Simulation summary

| Compound | Symmetry | Theory | Remark | Energy of mixing from NiAsSe3 and RhAsSe3 in the C2/m structure [meV/atom] |
|---|---|---|---|---|
| NiRhAs2Se6 | C2 | DFT-LDA | doubtful: the cell and its end members may not have kept one structure | 15.51 |